DFT results

According to PET-OMAD-S (machine-learned potential), Na3SbSe4 (I-42m) has a formation enthalpy of -0.63 eV/atom. According to r2SCAN+SOC, MoRh (No. 11) has a density of electronic states g(E) within roughly 0.2 eV on either side of the Fermi level of 0.757 states/eV per atom and a mean Fermi velocity ⟨v<sub>F</sub>⟩ of 5.195 10⁵ m/s. At the GGA-PBEsol level, InAl<sub>4</sub>SbAs<sub>4</sub> (No. 160) (under biaxial strain of +0.5% in the (11-20) plane) shows a cell volume per atom of 25.2 Å³ per atom. According to DD-r2SCANH, BSe (No. 166) has a calculated band gap of 2.86 eV. At the MACE-MPA-0 (machine-learned potential) level, Ag3PS2Te2 (C2) (remark: doubtful: it relaxed to a cell whose proportions differ from the given one's by over 8%) shows a lowest ω<sub>opt</sub>(Γ) (< 0 if imaginary) of 33.86 cm-1. According to HSE, Ag8CuNi (Cmmm) (+1.5% biaxial strain in the (001) plane) has a density of electronic states g(E) within roughly 0.2 eV on either side of the Fermi level of 0.238 states/eV per atom, a strain energy E<sub>s</sub> of 2.057 meV/atom and a ⟨σ<sub>∥</sub>⟩ (tension positive) of 1.274 GPa. According to r²SCAN, SrCrF<sub>6</sub> (No. 148) has a formation enthalpy of -3.33 eV/atom. At the HSE level, Hf3SeS2 (Cmcm) shows a cell volume per atom of 17.6 Å³ per atom. At the r²SCAN level, cubic CaGeO<sub>3</sub> perovskite (remark: without LO-TO splitting) shows a top zone-centre optical mode of 713 cm-1. At the GGA-PBEsol level, Li<sub>2</sub>TlInI<sub>4</sub> (No. 10) shows a compression modulus of 20 GPa. According to GGA-PBEsol, BaSr<sub>2</sub>Mg (No. 99) (same cell size and shape as BaSr<sub>2</sub>Zn) has a ρλ figure of merit for basal-plane transport of 23.20 10⁻¹⁶ Ω m² and a ρλ figure of merit for c-axis transport of 34.56 10⁻¹⁶ Ω m². At the r²SCAN level, SrCaZn<sub>2</sub>Cl<sub>8</sub> (No. 82) (sheared by +3.6% between the [001] and [110] axes) shows a lowest ω<sub>opt</sub>(Γ) (< 0 if imaginary) of 63.02 cm-1, an average ε<sub>∞</sub> of 3.072 and a polarization-averaged long-wavelength refractive index of 1.753.